Formula; Symmetry; System; Method; Remark; Result
Ni5Co2Sn; I4/mmm; at 10 GPa; HSE03; -; theoretical electronic band gap 0.00 eV
In5As2P2Sb; P1; P1 order with 56% unlike pairs; MS1; doubtful: it includes the strain energy of another functional's geometry; total energy minus that of the P1 configuration in which 67% of pairs are unlike 1.055 meV atom⁻¹